Computed values

When KNbO3 [C2/m] is calculated with SevenNet-0 (machine-learned potential), the total energy with respect to the R3m structure is 82.53 meV per atom.
We ran PBE+D3(BJ) on Hf₄SSe₅Te₂ [#6] (on the lattice of Mo4SSe5Te2) and found that its avg. NN distance r_NN is 2.612 Å and its average Hf-site bond length (6 nearest neighbors) is 2.662 Å.
We ran DFT-PBEsol on Nb₂AsP₃ [#8] (-0.75% uniaxial strain along [001]) and found that its theoretical VBM–CBM gap is 0.0 eV.
We ran DFT-r2SCAN on MoVGe₂Si₂ [#22] and found that its ρ is 6.884 g/cm3, its avg. NN distance r_NN is 2.514 Å, its length of lattice vector a is 4.673 Å, its unit cell dimension b is 8.439 Å, its cell parameter along the c axis is 8.522 Å and its average V-site bond length (14 nearest neighbors) is 2.826 Å.
When perovskite potassium trifluoromagnesate [#221] (+3% biaxial strain in the (001) plane) is calculated with HSE06@PBE, the theoretical VBM–CBM gap is 9.2 eV.
We ran DFT-r2SCAN on magnesium lanthanum yttrium oxide (MgLaYO₄) [#107] and found that its theoretical VBM–CBM gap is 3.2 eV.
We ran revPBE+D3(BJ) on Hg2SSe [P3m1] and found that its lowest zone-center optical phonon frequency (negative if imaginary) is 11.39 cm-1.
When CeAsO4 [I41/a] (on the lattice of SmAsO4) is calculated with DFT-PBEsol, the maximum local spin moment is 0.878 μ_B.